Experimentally, CuGaTe2 (I-42d) has a cohesive energy of 3.239 eV per atom (heat of atomization). Calculations on chalcopyrite CuGaTe2 with AFQMC on cohesion (with the RPA's size correction) yield an auxiliary-field QMC cohesive energy E_coh of 3.206 eV/atom and a fraction of the cohesive energy due to electron correlation of 52 %.
With AFQMC on cohesion (with the RPA's size correction), we obtain for elpasolite Cs2NaScF6 [Fm-3m, cubic] an auxiliary-field QMC cohesive energy E_coh of 4.79 eV/atom and a fraction of the cohesive energy due to electron correlation of 27 %.
With AFQMC on cohesion (with the RPA's size correction), we obtain for SiAsSe [C2/m, monoclinic] an auxiliary-field QMC cohesive energy E_coh of 3.724 eV/atom and a fraction of the cohesive energy due to electron correlation of 52 %.
With AFQMC on cohesion (with the RPA's size correction), we obtain for K2P [R-3m, rhombohedral] an auxiliary-field QMC cohesive energy E_coh of 2.096 eV/atom and a fraction of the cohesive energy due to electron correlation of 59 %.
Calculations on Mg2GeSiN4 [Pc] with AFQMC on cohesion (with the RPA's size correction) yield an auxiliary-field QMC cohesive energy E_coh of 4.978 eV/atom and a fraction of the cohesive energy due to electron correlation of 40 %.
Calculations on BeCdSi2P4 [I-42m, tetragonal] with AFQMC on cohesion (with the RPA's size correction) yield an auxiliary-field QMC cohesive energy E_coh of 3.84 eV/atom and a fraction of the cohesive energy due to electron correlation of 46 %.
With AFQMC on cohesion (with the RPA's size correction), we obtain for Mg2ZnO3 [P-3m1, trigonal] an auxiliary-field QMC cohesive energy E_coh of 4.66 eV/atom and a fraction of the cohesive energy due to electron correlation of 33.1 %.
Calculations on K2CuAs [Cmcm] with AFQMC on cohesion (with the RPA's size correction) yield an auxiliary-field QMC cohesive energy E_coh of 2.491 eV/atom and a fraction of the cohesive energy due to electron correlation of 57 %.